Computed values

Compound	Symmetry	Case	Functional	Volume per atom [Å³/atom]
orthorhombic CdZnO2 (cadmium zinc oxide)	Cmmm, no. 65	-	MACE-MPA-0 (machine-learned potential)	15.3
trigonal GaB5N3P3	P3m1, no. 156	under 4.5 GPa	DFT-LDA	9.2
Ba2BiNbO6	P4/mmm	at 10 GPa	MACE-MPA-0 (machine-learned potential)	15.1
tetragonal Fe-Co-Ni compound Fe8Co7Ni	P4/mmm, no. 123	-	DFT (PBE)	11.5
orthorhombic Ca-Sn compound CaSn	Cmcm, no. 63	-1% strain applied along the [001] axis	PET-OMat-S (machine-learned potential)	30.6
orthorhombic TaWMo2N4 (tantalum tungsten molybdenum nitride)	Pmm2, no. 25	-	DFT (PBE)	10.4
orthorhombic TaTi3Si2Ge2	Pmmm, no. 47	-	PET-MAD-S 1.6 (machine-learned potential)	15.4
hexagonal TiMoSe4 (titanium molybdenum selenide)	P-6m2, no. 187	+2% strain applied along the [0001] axis	DFT-LDA	20.4